| Formula | Symmetry | System | experiment | Method | Remark | Result |
|---|---|---|---|---|---|---|
| LaMn<sub>9</sub>Si<sub>2</sub> | No. 141 | - | - | PBE | - | formation energy per atom -0.1 eV atom⁻¹ |
| β-CuBr | P63mc | - | CuBr (F-43m): band gap 2.94 eV (298 K) | PBE0 | - | calculated E<sub>gap</sub> 2.4 eV |
| ZnSnS<sub>3</sub> | No. 161 | - | - | revPBE+D3 | - | calculated E<sub>gap</sub> 0.5 eV |
| SeBr | Aea2 | at 4 GPa | - | HSE06@PBE | - | calculated E<sub>gap</sub> 1.4 eV |
| AgCo | No. 166 | - | - | vdW-DF2 | - | net spin moment 0.8 μ_B/atom |
| Al<sub>3</sub>As<sub>2</sub>P | No. 156 | - | - | PBE+D3 | - | v<sub>t</sub> (polycrystal) 3.647 km s⁻¹; Debye temperature from elastic wave velocities 428.8 K |
| ScBAl<sub>2</sub>N<sub>4</sub> | No. 6 | - | - | HSE06 | - | calculated direct gap E<sub>g</sub>,dir 3.950 eV |
| TaWO4 | Cmmm | at 5 GPa | - | LDA | - | volume 11 Å³/atom |
| pyrite-type osmium diselenide | - | - | - | PET-OMAD-S (machine-learned potential) | without LO-TO splitting | top zone-centre optical mode 266 cm⁻¹ |
| Ni<sub>3</sub>Cu<sub>3</sub>Sn<sub>2</sub> | No. 166 | - | - | SevenNet-l3i5 (machine-learned potential) | - | second-order elastic constant C<sub>11</sub> 213.2 GPa; second-order elastic constant C<sub>12</sub> 148.6 GPa; second-order elastic constant C<sub>13</sub> 94.79 GPa; second-order elastic constant C<sub>33</sub> 230.8 GPa; second-order elastic constant C<sub>44</sub> 9.86 GPa |
| Ba₂CuTeO₆ | #87 | on the lattice of Sr2CuTeO6 | - | PBEsol | - | v<sub>t</sub> (polycrystal) 2.680 km s⁻¹; Debye temperature from elastic wave velocities 385.9 K |
| wurtzite gallium(III) phosphide | - | - | - | GFN1-xTB (tight binding) | - | second-order elastic constant C<sub>44</sub> 30.93 GPa |
| W<sub>2</sub>MoCrN<sub>4</sub> | No. 164 | uniaxial strain ε = -2% along [0001] | - | PBEsol | doubtful: the average over energy may be far from the value at the Fermi level itself, and can even change the other way | electronic density of states near the Fermi level (within about 0.2 eV) 0.451 states/eV per atom |
| GaBP<sub>2</sub> | No. 156 | - | - | PBE | - | calculated direct gap E<sub>g</sub>,dir 1.025 eV |
| K<sub>2</sub>PtC<sub>2</sub> | No. 164 | uniaxial strain ε = +3% along [11-20] | - | r2SCAN | doubtful | m<sub>e</sub>* 0.26 mₑ |
| PbCu2O3 | Cmmm | - | - | r2SCAN+rVV10 | - | electronic density of states near the Fermi level (within about 0.2 eV) 0.324 states/eV per atom |
| copper indium oxide | No. 160 | - | - | WC | - | electronic density of states near the Fermi level (within about 0.2 eV) 0.387 states/eV per atom; average v<sub>F</sub> 1.859 10⁵ m/s |
| Y<sub>6</sub>TaNbO<sub>14</sub> | No. 12 | +1.5% isotropic strain within the (010) plane | - | r2SCAN | - | harmonic average of the effective mass of holes over crystal directions 1.741 mₑ |
| Sc<sub>2</sub>InAlN<sub>4</sub> | No. 47 | +1.5% isotropic strain within the (001) plane | - | GW (G0W0@PBE) | - | calculated direct gap E<sub>g</sub>,dir 1.682 eV |
| NbTa<sub>2</sub> | No. 164 | at the lattice parameters of NbMo<sub>2</sub> | - | revPBE | - | electronic density of states near the Fermi level (within about 0.2 eV) 1.283 states/eV per atom; average v<sub>F</sub> 5.191 10⁵ m/s |
| FePtPdNi | No. 160 | (10-10)-plane biaxial strain: +2%, cell clamped out of plane | - | PBEsol | - | net spin moment 1.0 μ_B/atom |
| Hf<sub>2</sub>CoNiSi<sub>2</sub> | No. 160 | +1% strain along the [0001] axis, no transverse cell relaxation | - | PBEsol | - | electronic density of states near the Fermi level (within about 0.2 eV) 1.225 states/eV per atom; electron spin polarization in an energy window around E<sub>F</sub> -20.28 %; maximum local spin moment 0.306 μ_B; strain-induced change in total energy 0.878 meV per atom; uniaxial stress σ (positive in tension) 2.303 GPa |
| TiNb2N3 | I4/mmm | - | - | PBEsol | - | electronic density of states near the Fermi level (within about 0.2 eV) 0.464 states/eV per atom |
| Fe<sub>6</sub>SnGe<sub>2</sub>Si<sub>3</sub> | No. 156 | uniaxial strain ε = +2.4% along [0001] | - | SevenNet-0 (machine-learned potential) | - | volume 14 Å³/atom |